DFT results

With r²SCAN, we obtain for SrY₃HfN₅ (C2/m) a density of 6.89 g/cm³, an energy above competing phases of 28 meV/atom and a cohesive energy of 6.24 eV/atom.
Calculations on HfO(NO3)2 (C2/c) with r2SCAN+rVV10 yield a density of 3.92 g/cm³, an energy above competing phases of 76 meV/atom and a cohesive energy of 4.88 eV/atom.